Simulation summary

crystal  case  functional  remark  result
amorphous form of In2O3  In atom (bonded to 6 O; 3.99 Å from the defect) at an O vacancy holding one H (charge +1; as H on metal; the missing O was bonded to 4 In; nearest metals In at 2.0 Å, In at 2.5 Å, In at 2.6 Å, In at 3.0 Å and In at 3.7 Å)  HSE06 on r²SCAN geometries  such values missed their lab check, which had only other elements; a learned potential made the glass  ¹¹⁵In NQCC (C_Q) -226 MHz
a-InGaZnO4 model prepared by cooling at 3 K/ps  In atom (bonded to 5 O and 1 H; to 6 O without the defect; 1.97 Å from the defect) at an O vacancy holding one H (charge +1; as H on metal; the missing O was bonded to 2 In and 1 Zn; nearest metals Zn at 2.1 Å, In at 2.1 Å, In at 2.1 Å, Ga at 3.0 Å and Zn at 3.5 Å)  DFT (r2SCAN)  such values missed their lab check, which had only other elements; a learned potential made the glass; the sign means little, as η is near 1  ¹¹⁵In NQCC (C_Q) -198 MHz; η (EFG) 0.98
amorphous InGaZnO_x (In/Ga/Zn molar ratio 1/1/2)  In atom (bonded to 5 O; 3.66 Å from the defect) at interstitial H (charge +1; as a hydroxyl; nearest metals Ga at 2.3 Å, Zn at 2.4 Å, Zn at 2.5 Å, Zn at 2.6 Å and In at 3.1 Å)  DFT (r2SCAN)  such values missed their lab check, which had only other elements; a learned potential made the glass; the sign means little, as η is near 1  ¹¹⁵In NQCC (C_Q) 85 MHz; η (EFG) 0.97
amorphous In-Ga-Zn oxide (In:Ga:Zn = 2:1:1)  In atom (bonded to 5 O; 2.21 Å from the defect) at an O vacancy (charge +2; the missing O was bonded to 2 In and 1 Zn; nearest metals In at 2.2 Å, Zn at 2.4 Å, In at 2.4 Å, In at 3.1 Å and Zn at 3.2 Å)  LAK on r²SCAN geometries  such values missed their lab check, which had only other elements; a learned potential made the glass  ¹¹⁵In NQCC (C_Q) -303 MHz
amorphous InGaZnO_x (In/Ga/Zn molar ratio 3/1/2)  In atom (bonded to 6 O; 2.61 Å from the defect) at an O vacancy holding two H (charge +2; as one H on metal and a hydroxyl; the missing O was bonded to 1 In, 1 Ga and 2 Zn; nearest metals Zn at 1.7 Å, Ga at 2.0 Å, Zn at 2.1 Å, In at 3.0 Å and Ga at 3.4 Å)  HSE06 on r²SCAN geometries  such values missed their lab check, which had only other elements; a learned potential made the glass; includes a lasting rearrangement of the glass  ¹¹⁵In NQCC (C_Q) 303 MHz
amorphous InGaZnO_x (In/Ga/Zn molar ratio 5/1/3)  In atom (with a share of the trapped electrons; neighbours O at 2.07, 2.18, 2.29 and 2.46 Å; nearest metal In at 2.87 Å; 3.53 Å from the defect) at interstitial H (charge -1; as a hydroxyl; nearest metals Zn at 2.6 Å, In at 2.8 Å, In at 2.9 Å, In at 3.1 Å and In at 3.1 Å)  HSE06 on r²SCAN geometries  such values missed their lab check, which had only other elements; a learned potential made the glass; metals trap two of the electrons, and in HSE06 such forms are almost never as stable as charge +1; includes a lasting rearrangement of the glass  ¹¹⁵In NQCC (C_Q) 284 MHz; η (EFG) 0.69
amorphous ternary oxide containing indium and gallium in a mole ratio of 1 to 1  In atom (neighbours O at 2.00, 2.04, 2.23 and 2.39 Å; H at 1.81 Å; nearest metal Ga at 3.26 Å; 1.63 Å from the defect) at an O vacancy holding one H (charge -1; as H on metal; the missing O was bonded to 3 In; nearest metals In at 1.6 Å, In at 2.1 Å, Ga at 3.1 Å, In at 3.5 Å and In at 3.6 Å)  DFT (r2SCAN)  such values missed their lab check, which had only other elements; a learned potential made the glass; it may ionize in a larger cell; metals trap two of the electrons, and in HSE06 such forms are almost never as stable as charge +1  ¹¹⁵In NQCC (C_Q) 340 MHz; η (EFG) 0.71
amorphous In-Zn oxide (In:Zn = 5:1)  In atom (bonded to 5 O; to 6 O without the defect; 2.76 Å from the defect) at an O vacancy holding one H (charge +1; as H on metal; the missing O was bonded to 4 In and 1 Zn; nearest metals Zn at 1.9 Å, In at 2.4 Å, In at 2.6 Å, In at 2.8 Å and In at 2.8 Å)  DFT (r2SCAN)  such values missed their lab check, which had only other elements; a learned potential made the glass  ¹¹⁵In NQCC (C_Q) 218 MHz; η (EFG) 0.86
amorphous In-Ga-Zn oxide (In:Ga:Zn = 1:4:1)  In atom (with a share of the trapped electrons; neighbours O at 2.13, 2.18, 2.20 and 2.26 Å; nearest metal Ga at 2.65 Å; 4.54 Å from the defect) at interstitial H (charge -1; as a hydroxyl; nearest metals Ga at 2.4 Å, In at 2.4 Å, Ga at 2.6 Å, Ga at 2.7 Å and Ga at 3.3 Å)  DFT (r2SCAN)  such values missed their lab check, which had only other elements; a learned potential made the glass; metals trap two of the electrons, and in HSE06 such forms are almost never as stable as charge +1; includes a lasting rearrangement of the glass; the sign means little, as η is near 1  ¹¹⁵In NQCC (C_Q) -251 MHz; η (EFG) 0.90
amorphous In-Ga-Zn oxide (In:Ga:Zn = 4:2:3)  In atom (bonded to 4 O and 1 H; to 5 O without the defect; 2.09 Å from the defect) at an O vacancy holding two H (charge 0; as two H on metals; the missing O was bonded to 2 In and 2 Ga; nearest metals Ga at 1.7 Å, Ga at 2.2 Å, In at 2.4 Å, In at 2.4 Å and Zn at 3.6 Å)  HSE06 on r²SCAN geometries  such values missed their lab check, which had only other elements; a learned potential made the glass  ¹¹⁵In NQCC (C_Q) -76 MHz
amorphous InGaZnO_x (In/Ga/Zn molar ratio 4/1/1)  In atom (bonded to 6 O; 2.93 Å from the defect) at an O vacancy holding two H (charge +2; as one H on metal and a hydroxyl; the missing O was bonded to 3 In and 1 Ga; nearest metals In at 2.2 Å, In at 2.2 Å, In at 2.3 Å, Ga at 2.4 Å and In at 3.1 Å)  HSE06 on r²SCAN geometries  such values missed their lab check, which had only other elements; a learned potential made the glass  ¹¹⁵In NQCC (C_Q) 230 MHz
amorphous InGaZnO_x (In/Ga/Zn molar ratio 1/3/6)  In atom (bonded to 6 O at 2.13 to 2.30 Å), pristine, quenched model 4  r²SCAN with semicore states  such values missed their lab check, which had only other elements; a learned potential made the glass  ¹¹⁵In NQCC (C_Q) 189 MHz
amorphous InGaZnO_x (In/Ga/Zn molar ratio 2/1/2)  In atom (bonded to 6 O; to 5 O without the defect; 2.50 Å from the defect) at interstitial H (charge -1; as a hydroxyl; nearest metals Zn at 2.3 Å, In at 2.5 Å, Zn at 2.5 Å, In at 2.6 Å and Ga at 2.7 Å)  HSE06 on r²SCAN geometries  such values missed their lab check, which had only other elements; a learned potential made the glass; it may ionize in a larger cell; metals trap two of the electrons, and in HSE06 such forms are almost never as stable as charge +1; includes a lasting rearrangement of the glass; the sign means little, as η is near 1  ¹¹⁵In NQCC (C_Q) 162 MHz